* SnPF7 (P1), O replacing F, Wyckoff position 1a at (0.03, 0.95, 0.43), chemical potentials most favourable to the defect: r2SCAN+rVV10 with HSE06 band edges formation energy with Fermi level in mid gap 0.68 eV
* potassium metatitanate (Cmcm), K interstitial, Δμ at the growth limit of lowest defect ΔHf: r2SCAN with HSE06 band edges (remark: further charges may be stable) formation energy with Fermi level in mid gap 0.84 eV
* Sr3SiO (Pnma), N on O's site, in the growth that favours it most: r2SCAN+rVV10 with HSE06 band edges formation energy with Fermi level in mid gap 0.07 eV
* yttrium fluoroselenide (P21/m), F on the Se site, lattice site 2e (0.16, 0.25, 0.99), growth environment where the defect forms most readily: r2SCAN with HSE06 band edges (remark: further charges may be stable) formation energy with Fermi level in mid gap 0.44 eV
* Y2Ba2O5 (C2/m), Cl replacing O, Wyckoff position 2a at (0, 0, 0), chemical potentials most favourable to the defect: r2SCAN with HSE06 band edges (remark: further charges may be stable) formation energy with Fermi level in mid gap 0.68 eV
* Ti2La2SiO9 (C2/m), Ti on the Si site, Δμ at the growth limit of lowest defect ΔHf: r2SCAN with HSE06 band edges formation energy with Fermi level in mid gap 0.62 eV
* SVAP (P63/m), Gd replacing Sr, 6h position, fractional coordinates 0.01, 0.25, 0.25, optimal growth conditions for forming this defect: r2SCAN with HSE06 band edges (remark: further charges may be stable) formation energy with Fermi level in mid gap -0.74 eV
* columbite-type magnesium niobate, Ti replacing Nb, Δμ at the growth limit of lowest defect ΔHf: r2SCAN with HSE06 band edges formation energy with Fermi level in mid gap 0.40 eV
* Na3VO4·3H2O (R3), O vacancy, Wyckoff position 3a at (0, 0, 0.81), chemical potentials most favourable to the defect: r2SCAN with HSE06 band edges (remark: further charges may be stable) formation energy with Fermi level in mid gap 2.21 eV
* lanthanum borogermanate stillwellite (P31), Ge on the B site, Δμ at the growth limit of lowest defect ΔHf: r2SCAN with HSE06 band edges (remark: further charges may be stable) formation energy with Fermi level in mid gap 0.77 eV
* indium gallium zinc oxide (R3m), Gd replacing Zn, Δμ at the growth limit of lowest defect ΔHf: r2SCAN with HSE06 band edges (remark: further charges may be stable) formation energy with Fermi level in mid gap -0.34 eV
* Ca2BiO6As (Cmc21), Ca on the Bi site, Δμ at the growth limit of lowest defect ΔHf: r2SCAN with HSE06 band edges formation energy with Fermi level in mid gap -0.09 eV
* Zr7Ba2O16 (R-3), Mn replacing Zr, Wyckoff position 3a at (0, 0, 0), chemical potentials most favourable to the defect: r2SCAN with HSE06 band edges formation energy with Fermi level in mid gap 1.43 eV
* c-zirconium(IV) nitride, O replacing N, in equilibrium with the host's decomposition products: r2SCAN with HSE06 band edges (remark: further charges may be stable) formation energy with Fermi level in mid gap 0.39 eV
* α-dibismuth trimolybdenum dodecaoxide, Bi interstitial, Δμ at the growth limit of lowest defect ΔHf: r2SCAN with HSE06 band edges (remark: further charges may be stable) formation energy with Fermi level in mid gap -0.66 eV
* beta-Li3TaO4 (C2/c), Cl on O's site, site 8f at 0.06 0.14 0.62, in the growth that favours it most: r2SCAN with HSE06 band edges (remark: further charges may be stable) formation energy with Fermi level in mid gap 0.70 eV